PdAg$_2$Hg [No. 123]; GGA-PBEsol; ρ(300 K): 5 μΩ cm
LuAuO$_2$ [No. 194]; r²SCAN; cell volume per atom: 16 Å³ per atom